We ran PBEsol on the (101) face of alpha-cuprous aluminum tetrabromide (space group P-42c) (5.0 Å slab) and found that its electron affinity χ is 3.12 eV.

We ran HSE06 on Bi_Sb in CsNaSb (space group I4/mmm) (1 of 10 replaced) and found that its ΔE_sub is 0.16 eV.

We ran r2SCAN on Nb5Mn (space group P4/mmm) and found that its DOS within ~0.4 eV of EF is 0.936 states/eV per atom.

When K_Sr in BaSrZnAl (space group R3m) (1 of 7 replaced) is calculated with r2SCAN, the DOS within ~0.4 eV of EF is 0.890 states/eV per atom.